## hcp Y [P6_3/mmc, No. 194], at 8 GPa
r²SCAN results
density of states within about 0.2 eV of the Fermi level: 1.740 states/eV per atom
mean Fermi velocity: 2.887 10⁵ m/s